With PBEsol, we obtain for the calcium gallium oxide Ca2Ga2O5 [Ima2] (+2.4% uniaxial strain along [010], other dimensions held) a median energy of the optical transitions of 8.462 eV, an energy relative to the unstrained cell of 4.648 meV/atom and a uniaxial stress, positive in tension of 5.455 GPa.
With PBEsol, we obtain for the magnesium molybdenum oxide Mg2MoO5 [Cmcm] a median energy of the optical transitions of 5.009 eV.
With HSE06+BSE, we obtain for the strontium bismuth lead oxide SrBi2PbO6 [R3] a median energy of the optical transitions of 5.554 eV.
With PBEsol, we obtain for WTeO6 [P-3] a median energy of the optical transitions of 4.442 eV and an energy relative to the R-3 order of -6.051 meV/atom.
Calculations on the gold cadmium mercury bromide Au4CdHgBr8 [Amm2] with r2SCAN yield a median energy of the optical transitions of 6.263 eV.
With LDA, we obtain for the magnesium carbide MgC2 [P42/mnm] (-0.8% biaxial strain in the (001) plane) a median energy of the optical transitions of 6.338 eV, an energy relative to the unstrained cell of 1.351 meV/atom and a mean in-plane stress, positive in tension of -2.158 GPa.
With r2SCAN, we obtain for the Zr-Au-Al-Ga compound Zr4Au4AlGa3 [P-43m] (+1% uniaxial strain along [001]) a median energy of the optical transitions of 2.667 eV, an energy relative to the unstrained cell of 0.689 meV/atom and a uniaxial stress, positive in tension of 1.084 GPa.
Calculations on CaZnCdSO6 [R3] with B3PW91 yield a median energy of the optical transitions of 12.10 eV.
Calculations on HfZrSi2O8 [P-42m] (on the lattice of HfZrTi2O8) with r2SCAN yield a median energy of the optical transitions of 8.900 eV.
With rVV10, we obtain for C2N2S [Cmce] a median energy of the optical transitions of 7.117 eV.
Calculations on BaSc2Te4O12 [P-1] (-3.6% uniaxial strain along [100], other dimensions held) with r2SCAN yield a median energy of the optical transitions of 7.831 eV, an energy relative to the unstrained cell of 8.645 meV/atom and a uniaxial stress, positive in tension of -4.267 GPa.
With r2SCAN, we obtain for LaScOSe2 [P4/nmm] a median energy of the optical transitions of 4.975 eV.
Calculations on In2AlP2As [P3m1] with PBEsol yield a median energy of the optical transitions of 3.972 eV.
With HSE06+BSE, we obtain for CaSiF6 [R-3] (-1% uniaxial strain along [0001]) a median energy of the optical transitions of 13.44 eV.
With r²SCAN+D3(BJ), we obtain for the cadmium arsenide CdAs2 [I4122] a median energy of the optical transitions of 3.351 eV.
Calculations on Bi2TeO6 [Cmce] with PBEsol yield a median energy of the optical transitions of 6.430 eV.